Simulation summary

At the HSE06 level, In-on-Al substitutional defect near the amorphous Al<sub>2</sub>O<sub>3</sub>/amorphous InGaZn<sub>4</sub>O<sub>7</sub> heterointerface (0.2 Å into the amorphous InGaZn4O7 from interface 1, at a site bonded to 5 O) (remark: one site in one model; shallow levels aren't counted) shows a stable charge across the gap of amorphous InGaZn4O7 of 0.00 e. At the RPBE-D3//r2SCAN+rVV10 level, HfCp(NMe2)3 adsorbed on amorphous Si2N2O with 1.7 NH2, 3.4 OH and 3.4 NH per nm² (coverage 0.85 per nm², intact) (remark: not checked against measurements; one small patch, and a learned potential made the glass; the surface is metastable, as it has a lower form) shows an adsorption energy (negative if bound) of -0.99 eV. According to rev-vdW-DF2, CN adlayer on Al-terminated Al<sub>3</sub>Ta(110) (1.4 nm² cell) (remark: not checked against measurements; the surface itself rearranges; lies above a mixture of thinner and denser layers in rev-vdW-DF2) has a mean formation energy per adsorbate (2.9 per nm², against CH4(g), NH3(g) and H2(g)) of 2.13 eV. At the r2SCAN with spin–orbit coupling level, Zr<sub>5</sub>Al<sub>3</sub>C in #193 (r2SCAN structure) shows a ballistic conductance per area (across the (0001) plane) of 0.746 ×10¹⁵ S/m², a ballistic conductance per area (across the (10-10) plane) of 0.241 ×10¹⁵ S/m², a ballistic conductance per area (across the (11-20) plane) of 0.242 ×10¹⁵ S/m² and a ballistic conductance per area (across the (10-11) plane) of 0.606 ×10¹⁵ S/m². At the r2SCAN-D4//ωB97X-D3(BJ) level, gaseous GaH(NH3) (name: amminehydridogallium) (remark: not checked against measurements; the ion is at best metastable; a dipole-bound anion wouldn't show in this basis) shows an adiabatic electron affinity (the anion is in loosely held pieces) of 0.08 eV. At the PBEsol on r2SCAN+rVV10 geometries level, a rutile cell of 8 TiO<sub>2</sub> formula units with substitution of 1 Al for Ti and 1 F for O (lowest arrangement found, (001) film at +2% biaxial strain, space group Cm, the ideal rutile cell's axes a ≤ b) (remark: this method missed its lab check) shows an optical permittivity along a of 6.06, an optical permittivity along b of 6.06 and an optical permittivity along c of 7.32. At the transition-state theory on r2SCAN+rVV10 level, one H2O molecule in methyl-terminated OSG (SiCOH) with Me/Si = 1.0 (Si<sub>22</sub>C<sub>22</sub>O<sub>33</sub>H<sub>66</sub> cell) (at one cell's bottleneck, centred 1.71 Å from the nearest atom of the undisturbed glass, closest contact H to O 1.87 Å) (remark: not checked against measurements; the glass is a bond-switching model; may hold only below about 10^4 Pa; a lower path may be missing; uncertain by an order of magnitude or more; a real film may be far more permeable) shows a log10 of the permeability in mol/(m s Pa) (that cell's, dilute gas, 25 °C) of -14.0. At the r2SCAN level, a freestanding [110]-oriented nanowire, 0.55 nm in diameter, of CoSi in #198 (14 atoms per repeat, as Co7Si7) (remark: partly reconstructed from the ideal cut; magnetic here, unlike the bulk, perhaps spuriously) shows a density of states at the Fermi level (broadened, with the Fermi level inside its gap) of 0.0470 states/(eV atom). According to r2SCAN + T-matrix and Boltzmann transport, Sb on In's site in zinc-blende InP in F-43m (charge +2, no free-carrier scattering) (remark: this method missed its lab check on dopants that give free carriers; the defect's scattering is probably a little low) has a threshold defect concentration (lowering the lattice thermal conductivity at 300 K by 10%) of 1.4e+19 cm⁻³ and a threshold defect concentration (lowering the lattice thermal conductivity at 300 K by 50%) of 2.2e+20 cm⁻³. According to scalar-relativistic r2SCAN, an isolated neutral Sc–Mo atom pair (lowest electronic state found, head-on collision, by centre-of-mass energy) (remark: not checked against measurements) has a distance of closest approach (at 1000 eV) of 0.575 Å and a distance of closest approach (at 3000 eV) of 0.3949 Å. According to rev-vdW-DF2//r2SCAN+rVV10, the reaction SiMe3(NMe2) → SiMe3* + NMe2* (SiMe3(NMe2) = (dimethylamino)trimethylsilane) on clean (0001) surface of ruthenium (1.01 nm² cell) (remark: not checked against measurements) has a reaction energy (from the separated reactants to the adsorbed products, with the surface annealed) of -1.72 eV. At the r2SCAN+rVV10 level, the reaction Si-H + HBr → Si-Br + H2 of one molecule with one Si-H bond in hydrogenated amorphous silicon nitride (SiN:H) with 20% H (modelled as Si44N62H26) (at one 1.48 Å bond picked as typical, with the attacked Si bonded to 2 H and 2 N, and the leaving H to 1 Si, in the product) (remark: the glass is a bond-switching model) shows a distance from the attacked Si to the molecule's Br of 2.22 Å.